Computed values

NiSi (MnP-type), (110) twin boundary, Cl on Si site, 0.68 nm² per solute atom by RPBE (remark: not checked against measurements; the fracture surfaces are metastable) → Rice-Wang ΔW<sub>sep</sub> per solute, most favorable free-surface site on either side of the fracture (< 0 embrittling) -3.65 eV
bare NiAl(110), Si atom (bonded to 3 H, and to 2 Ni of the surface; one of 2 alike) of intact adsorbed Si2H6, coverage 1.08 per nm² by r2SCAN on r2SCAN+rVV10 geometries (remark: partly dissociated, with a bond stretched by over 18%) → ground-state Bader charge of Si 1.70 e, Bader charge of Si with the core hole (hole charge included) 0.59 e, ΔN<sub>Bader</sub> of the adsorbate (core-hole state minus ground state, overestimates charge transfer) 1.19
conversion of AlCl* + H* to Al* + HCl* over the molybdenum (110) surface by RPBE//rev-vdW-DF2 (remark: this method puts whole depositions too far uphill) → reaction energy with each species adsorbed separately 2.34 eV
beta-Ga2O3 in C2/m, N on O's site, on the O site with 3 Ga neighbours at a mean 1.91 Å, net spin 1 μB at charge +2 and 0 μB at charge +1, in a metastable form at charge +1 by DD-r2SCAN (remark: the host also self-traps holes; such barriers missed their lab check, and real ones can be far lower) → classical hole capture barrier at charge +1 from the configuration coordinate diagram 0.15 eV, ΔE<sub>b</sub> for h⁺ capture (Marcus), initial charge state +1 0.16 eV
zinc-blende SiGe, oxygen interstitial defect paired with an oxygen interstitial defect (O<sub>i</sub>–O<sub>i</sub>), chemically ordered alloy, most stable configuration at every charge state by HSE (remark: not checked against measurements) → ΔE^f (q = 0, hydrostatic, ΔV/V<sub>0</sub> = -1.5%) 166 meV, ΔE^f (q = 0, hydrostatic, ΔV/V<sub>0</sub> = +1.5%) -164 meV, ΔE<sub>f</sub> at -2% biaxial strain in the (001) plane, lowest-energy defect orientation, q = 0 278 meV, ΔE<sub>f</sub> at +2% biaxial strain in the (001) plane, lowest-energy defect orientation, q = 0 -285 meV, strain-induced shift in formation energy for the lowest-energy defect orientation, uniaxial stress along [110], -1% strain, q = 0 7 meV, strain-induced shift in formation energy for the lowest-energy defect orientation, uniaxial stress along [110], +1% strain, q = 0 -131 meV
4H-silicon carbide, migration of the Ga<sub>Si</sub>–Va<sub>Si</sub> pair, path: the lowest for long-range travel within one plane, charge -1 by r²SCAN (remark: a rival form or path lies close; the pair may not be bound; not checked against measurements) → activation volume for migration (positive when the barrier increases with pressure) 10.8 Å^3
amorphous In-Zn mixed oxide with a molar In-to-Zn ratio of 1:1, O atom (bonded to 2 In and 2 Zn; 2.67 Å from the defect) at an O vacancy holding two H (charge 0; as two H on metals; the missing O was bonded to 2 In and 1 Zn; nearest metals Zn at 1.9 Å, In at 2.0 Å, In at 2.1 Å, In at 3.1 Å and In at 3.4 Å) by r²SCAN (remark: such values missed their lab check; a learned potential made the glass; includes a lasting rearrangement of the glass) → nuclear quadrupole coupling constant C_Q of ¹⁷O 1.20 MHz, EFG asymmetry parameter η 0.58
adsorbed NH<sub>3</sub> + adsorbed Cl → adsorbed NH<sub>2</sub> + adsorbed HCl on Si-terminated CoSi<sub>2</sub>(111) by r2SCAN+rVV10//rev-vdW-DF2 (remark: the same calculation in rev-vdW-DF2 missed its lab check; a lower minimum lies just before the saddle) → activation barrier with respect to the separately adsorbed reactants 1.28 eV